Calculated properties

## tetragonal CaZn₃Ta₄N₄O₈ (P4̄2m)
DFT-LDA results
remark: doubtful: it includes the strain energy of another functional's geometry
energy of mixing ΔE_mix (reference states: CaTaNO₂ and ZnTaNO₂, both in space group I4/mcm): 0.391 meV per atom